Compound	Space group	System	Theory	Remark	Result
quartz (SiO2)	P3_221, trigonal	substitutional Ga impurity at the Si site, charge 0, spin 1/2, about C1 symmetry, nucleus: O with 2 Si at 1.59 to 1.63 Å, 2.54 Å from the atom with the most spin	r2SCAN on HSE06 geometries	HSE06, which gave the structure, may spread the hole too far; in a test radical the isotropic part was over 25% off the all-electron value	¹⁷O Fermi contact term -7.98 MHz; anisotropic ¹⁷O hyperfine coupling constant b (A∥ = a + 2b) -16.0 MHz
monoclinic HfO2	-	vacancy-C pair (V_O–C_O), charge +1, spin 1/2, on the O site with 4 Hf at a mean 2.20 Å and the O site with 3 Hf at a mean 2.08 Å, about C1 symmetry, nucleus: O with 4 Hf at 2.13 to 2.31 Å, 2.65 Å from the atom with the most spin	PBEsol on HSE06 geometries	this charge is never the stable one	¹⁷O Fermi contact term -26.0 MHz; anisotropic ¹⁷O hyperfine coupling constant b (A∥ = a + 2b) -12.3 MHz; Voronoi spin population of the atom 0.080 electrons
alpha-Al2O3	R-3c	vacancy of Al, charge -1, spin 1, about C1 symmetry, nucleus: O with 4 Al at 1.85 to 2.08 Å, 2.3 Å from the atom with the most spin, mean of 2 alike	DD-PBE0 on HSE06 geometries	-	¹⁷O Fermi contact term -17.2 MHz; anisotropic ¹⁷O hyperfine coupling constant b (A∥ = a + 2b) -10.3 MHz; ¹⁷O quadrupolar coupling constant C_Q 3.22 MHz; Voronoi spin population of the atom 0.115 electrons